DD-PBE0 on HSE06 geometries gives an interstitial nitrogen atom (N_i) in monoclinic Ga2O3 (charge +2, spin 1/2, about C1 symmetry, nucleus: Ga with 4 O at 1.83 to 1.89 Å, 2.86 Å from the atom with the most spin) a ⁶⁹Ga quadrupolar coupling constant CQ of 14.6 MHz and an atomic spin population (Voronoi partitioning) of 0.003 electrons.
HSE06 hybrid DFT gives germanium on a lattice site neighboring an interstitial chromium atom (Ge_Si–Cr_i) in diamond cubic Si (charge +1, spin 5/2, about C2v symmetry, nucleus: Si with 3 Si at 2.33 to 2.41 Å, 1 Ge at 2.46 Å and 1 Cr at 2.49 Å, 2.49 Å from the atom with the most spin, mean of 2 alike) an atomic spin population (Voronoi partitioning) of 0.088 electrons, a s-orbital spin population in the atom's PAW sphere of -0.004 electrons, a local p-channel spin population (PAW-sphere projection) of 0.016 electrons and a d-orbital spin population in the atom's PAW sphere of 0.009 electrons.
transition-state theory on optB88-vdW//r2SCAN+rVV10 gives H2O adsorbed on a full inhibitor layer of (dimethylamino)trimethylsilane (bound by SiMe3(NMe2) + H* → SiC3H9* + C2H7N; 3.4 per nm²) on a-TiO2 (4.1 OH/nm²) (A = 1.46 nm², P = 10 Pa) (remark: r2SCAN+rVV10 missed its lab check on layers' densities and losses; one patch of a glass that a learned potential made) a log10 θ_mol,eq (fractional, non-reactive) at 250 °C of -7.1.
r2SCAN meta-GGA gives an oxygen divacancy (V_O–V_O) in cassiterite (SnO2) (most stable geometry for each charge state) (remark: not checked against measurements) a relaxation volume (charge state +2, electron reservoir at the VBM) of 2.1 Å3, an Ω_rel for q = +2 with EF at the conduction-band minimum of 19.2 Å3, a strain derivative of the defect formation energy, dE_f/dε, for biaxial tension in the (001) plane, q = +2, EF at the VBM of -127 meV/% and a strain derivative of the defect formation energy under uniaxial tension along [100], charge state +2, Fermi level at the VBM of -25 meV/%.